Computed values

According to DFT-HSE06, orthorhombic SiS2 (Ibam) (at 4 GPa) has a calculated band gap of 3.23 eV.